DFT results

According to r²SCAN, MnIrCoSn (F-43m) has a compression modulus of 182 GPa.
According to PET-MAD-S 1.6 (machine-learned potential), TiSi4C4Sn (#8) has a compression modulus of 104 GPa.
At the PET-OMat-S (machine-learned potential) level, CsMnBr3 (#221) shows a compression modulus of 26 GPa.
According to rev-vdW-DF2, SnZnS2 (P3m1) has a compression modulus of 33 GPa.
At the PET-OMat-S (machine-learned potential) level, BaZn2Si (#59) shows a compression modulus of 43 GPa.
According to HISS, SrLaRu2Ge2 (#99) has a compression modulus of 51 GPa.
At the GGA-PBEsol level, YAuSi (P63/mmc) (on the lattice of YCuSi) shows a compression modulus of 169 GPa.
At the MACE-MPA-0 (machine-learned potential) level, Nb3Ta2Mo4 (#164) shows a compression modulus of 251 GPa.
At the GGA-PBEsol level, IrCo4Al5 (#123) shows a compression modulus of 204 GPa.
According to HSE, ZrTl6 (Fm-3m) has a compression modulus of 46 GPa.
According to GGA-PBEsol, B2 InY (#221) has a compression modulus of 65 GPa.
According to HSE, CsHg (#221) has a compression modulus of 5 GPa.
According to MACE-MPA-0 (machine-learned potential), WCo5Pd2 (Fmmm) has a compression modulus of 193 GPa.
At the PET-OMat-S (machine-learned potential) level, Nb2CrMn3Co6 (#12) shows a compression modulus of 178 GPa.
At the EAM (force field) level, TaCu2Al (#194) shows a compression modulus of 94 GPa.
At the GGA-PBEsol level, CdBi2O4 (#12) shows a compression modulus of 55 GPa.
At the GGA-PBEsol level, PbBi2O6 (#162) shows a compression modulus of 84 GPa.
According to HSE, RePt3O6 (Cmmm) (remark: doubtful: the cell is unstable against strain in DFT) has a compression modulus of 266 GPa.
According to r²SCAN, CoCuAl (P3m1) has a compression modulus of 144 GPa.
According to PET-OMat-S (machine-learned potential), IrGa2Al6 (P-62m) has a compression modulus of 85 GPa.
According to PET-MAD-S 1.6+D3(BJ) (machine-learned potential), SiCl3At (#31) has a compression modulus of 6 GPa.
According to PET-MAD-S 1.6 (machine-learned potential), AlB2NSb2 (P3m1) has a compression modulus of 110 GPa.
At the r²SCAN level, Mo6RhPd (Pm-3) shows a compression modulus of 269 GPa.
According to r²SCAN, La4Al2O (#139) (on the lattice of La4In2O) has a compression modulus of 47 GPa.
According to SevenNet-0 (machine-learned potential), Co7Au (#225) (on the lattice of Co7Cu) has a compression modulus of 250 GPa.
According to r²SCAN, ordered CdS0.75Te0.25 (#6) has a compression modulus of 54 GPa.
According to PET-OMat-S (machine-learned potential), Ni3Au2AgPb2 (#38) has a compression modulus of 64 GPa.
According to GGA-PBEsol, Mg3Cu4Sn (#139) has a compression modulus of 85 GPa.
At the r²SCAN+D3(BJ) level, ZnSb2Te (#160) shows a compression modulus of 35 GPa.
At the r²SCAN level, BaAlO3 (Pm-3m) shows a compression modulus of 155 GPa.
At the SevenNet-0 (machine-learned potential) level, Y12TlSn3 (#123) shows a compression modulus of 48 GPa.
According to PET-OMat-S+D3(BJ) (machine-learned potential), ordered Rb0.5K0.5Br0.5I0.5 (#123) has a compression modulus of 13 GPa.